First-principles data

Within PBEsol+DMFT, a tetragonal FePt4(100) slab (space group I4/m) (film thickness 6.1 Å) is found to have a largest lasting moment of a d shell in the paramagnet of 3.031 μB and a largest instantaneous moment of a d shell of 3.146 μB.
rhombohedral Cu2Cr3AsS8 (space group R-3m) was studied in PBEsol+DMFT, where its largest lasting moment of a d shell in the paramagnet equals 2.876 μB and its largest instantaneous moment of a d shell equals 3.153 μB.
trigonal MnPdP (space group P31m) was studied in PBEsol+DMFT, where its largest lasting moment of a d shell in the paramagnet equals 2.539 μB and its largest instantaneous moment of a d shell equals 2.951 μB.
Within PBEsol+DMFT, tetragonal HgFeC4N4S4 (space group I-4) is found to have a largest lasting moment of a d shell in the paramagnet of 3.550 μB and a largest instantaneous moment of a d shell of 3.618 μB.
CaMnIn5 (space group P4/mmm) was studied in PBEsol+DMFT, where its largest lasting moment of a d shell in the paramagnet equals 3.241 μB and its largest instantaneous moment of a d shell equals 3.436 μB.
rhombohedral PdBi2MnO6 (space group R3) was studied in PBEsol+DMFT (remark: not the ground state), where its largest lasting moment of a d shell in the paramagnet equals 3.004 μB and its largest instantaneous moment of a d shell equals 3.190 μB.
Within PBEsol+DMFT, a (11-20) surface slab of LiCrSe2 (roughly 7 Å in thickness, a {110} face of the cubic parent, outermost lithium substituted with potassium) is found to have a largest lasting moment of a d shell in the paramagnet of 3.134 μB and a largest instantaneous moment of a d shell of 3.363 μB.
tetragonal Fe4Co3 (space group I4/mmm) was studied in PBEsol+DMFT, where its largest lasting moment of a d shell in the paramagnet equals 2.390 μB and its largest instantaneous moment of a d shell equals 2.666 μB.
trigonal V4Se7S (space group P3m1) was studied in PBEsol+DMFT, where its largest lasting moment of a d shell in the paramagnet equals 0.852 μB, its largest instantaneous moment of a d shell equals 1.977 μB and its mass enhancement of the quasiparticles equals 1.820.
Within PBEsol+DMFT, hexagonal Ti5Sb3 (space group P6_3/mcm) is found to have a largest lasting moment of a d shell in the paramagnet of 0.376 μB and a largest instantaneous moment of a d shell of 1.716 μB.
Within PBEsol+DMFT, awaruite (Ni3Fe) is found to have a largest lasting moment of a d shell in the paramagnet of 2.562 μB and a largest instantaneous moment of a d shell of 2.773 μB.
Within PBEsol+DMFT, Re substituting for Ni in L10 NiFe (space group P4/mmm) (25% Re) is found to have a largest lasting moment of a d shell in the paramagnet of 1.547 μB and a largest instantaneous moment of a d shell of 2.261 μB.
A (110) surface slab of MnCoPtGa (ca. 8 Å thick, outermost cobalt exchanged for iron) was studied in PBEsol+DMFT, where its largest lasting moment of a d shell in the paramagnet equals 3.864 μB and its largest instantaneous moment of a d shell equals 3.967 μB.
Within PBEsol+DMFT, Cu2NiSnO4 (space group P2/m) is found to have a largest lasting moment of a d shell in the paramagnet of 1.885 μB and a largest instantaneous moment of a d shell of 1.918 μB.
orthorhombic Mn5Ga6 (space group Immm) was studied in PBEsol+DMFT, where its largest lasting moment of a d shell in the paramagnet equals 2.994 μB and its largest instantaneous moment of a d shell equals 3.276 μB.
The neutral Mn_Co defect in tetragonal V3Mn2Co (space group P4/mmm) (24-atom host supercell) was studied in PBEsol+DMFT, where its largest lasting moment of a d shell in the paramagnet equals 0.829 μB and its largest instantaneous moment of a d shell equals 1.936 μB.
Within PBEsol+DMFT, a neutral Ti vacancy in TiRuFeGe (space group F-43m) (32-atom cell) is found to have a largest lasting moment of a d shell in the paramagnet of 0.872 μB and a largest instantaneous moment of a d shell of 1.888 μB.
Within PBEsol+DMFT, monoclinic Ni8Cu3 (space group C2/m) is found to have a largest lasting moment of a d shell in the paramagnet of 0.305 μB, a largest instantaneous moment of a d shell of 1.029 μB and a mass enhancement of the quasiparticles of 2.204.
The Be_Fe defect in α-BiFeO3 (substitution level 1/8) was studied in PBEsol+DMFT, where its largest lasting moment of a d shell in the paramagnet equals 4.649 μB and its largest instantaneous moment of a d shell equals 4.683 μB.
The (110) surface of CoNiZn2 (space group Fm-3m) (8.0 Å film) was studied in PBEsol+DMFT, where its largest lasting moment of a d shell in the paramagnet equals 0.935 μB, its largest instantaneous moment of a d shell equals 1.486 μB and its mass enhancement of the quasiparticles equals 2.628.
a tetragonal MoGe2(100) slab (film thickness 6.6 Å) was studied in PBEsol+DMFT, where its largest lasting moment of a d shell in the paramagnet equals 0.345 μB, its largest instantaneous moment of a d shell equals 1.844 μB and its mass enhancement of the quasiparticles equals 1.166.
tetragonal Ag2Co6CuIrAl6 (space group I4mm) was studied in PBEsol+DMFT, where its largest lasting moment of a d shell in the paramagnet equals 1.302 μB, its largest instantaneous moment of a d shell equals 1.753 μB and its mass enhancement of the quasiparticles equals 3.248.
Within PBEsol+DMFT, antiperovskite Cr3NAs is found to have a largest lasting moment of a d shell in the paramagnet of 1.265 μB, a largest instantaneous moment of a d shell of 2.436 μB and a mass enhancement of the quasiparticles of 2.326.
Zr4Co3Rh3Ni6 (space group Fmmm) was studied in PBEsol+DMFT, where its largest lasting moment of a d shell in the paramagnet equals 0.719 μB, its largest instantaneous moment of a d shell equals 1.539 μB and its mass enhancement of the quasiparticles equals 1.686.